DFT results

| crystal | space group | theory | bulk modulus [GPa] |
|---|---|---|---|
| orthorhombic Cu14MoV | No. 44 | PET-OMat-S (machine-learned potential) | 140 |